1L-MoS₂ after adsorption of 5.7 H/nm², simulation cell with a 1.40 nm² cross-section parallel to the surface; HSE06//r2SCAN+rVV10 (remark: this coverage is unstable against its neighbours, or a lower structure was missed); change in the vacuum level from the unmodified surface, with potentials aligned deep in the slab: -0.44 eV
initially bare Si(111), with adatoms and rest atoms (2×2), after adsorbing 7.8 H per nm², 1.53 nm² cell; RPBE//r2SCAN+rVV10 (remark: a rebuilt layer, which a real surface needn't reach; r2SCAN+rVV10 missed its lab check on level shifts); change in the vacuum level from the unmodified surface, with potentials aligned deep in the slab: -0.22 eV
Si₃N₄(101̄0) (β phase, clean surface + 6.8 adsorbed HCl per nm²), simulation cell with a 1.32 nm² cross-section parallel to the surface; rev-vdW-DF2//r2SCAN+rVV10 (remark: a rebuilt layer, which a real surface needn't reach); change in the vacuum level from the unmodified surface, with potentials aligned deep in the slab: -0.46 eV
Si₀.₅Ge₀.₅(100)-2×1 with one Cl per dimer atom, post-replacement of 6.5 Cl/nm² with F, simulation cell with a 1.23 nm² cross-section parallel to the surface; HSE06//r2SCAN+rVV10 (remark: a rebuilt layer, which a real surface needn't reach; one random arrangement of the alloy; r2SCAN+rVV10 missed its lab check on level shifts); change in the vacuum level from the unmodified surface, with potentials aligned deep in the slab: -0.54 eV
O-covered Ge(100) at 9.4 O atoms/nm², starting from the clean p(2×2) buckled-dimer surface, simulation cell with a 1.28 nm² cross-section parallel to the surface; HSE06//r2SCAN+rVV10 (remark: a rebuilt layer, which a real surface needn't reach; r2SCAN+rVV10 missed its lab check on level shifts); change in the vacuum level from the unmodified surface, with potentials aligned deep in the slab: 0.74 eV
rearranged form of bare monoclinic HfO2(001), after replacing 5.7 O per nm² by S, simulation cell with a 1.05 nm² cross-section parallel to the surface; RPBE//r2SCAN+rVV10 (remark: a rebuilt layer, which a real surface needn't reach); change in the vacuum level from the unmodified surface, with potentials aligned deep in the slab: 0.88 eV
initially bare monoclinic ZrO2(-111), after adsorbing 0.8 HBr per nm², 1.33 nm² cell; HSE06//r2SCAN+rVV10; change in the vacuum level from the unmodified surface, with potentials aligned deep in the slab: 0.18 eV
surface of amorphous Al₂O₃, initially clean, on which O atoms at an areal density of 0.9 nm⁻² have each been replaced with 2 Cl, simulation cell with a 1.11 nm² cross-section parallel to the surface; r2SCAN+rVV10 (remark: a rebuilt layer, which a real surface needn't reach; one patch of a glass that a learned potential made); change in the vacuum level from the unmodified surface, with potentials aligned deep in the slab: 0.66 eV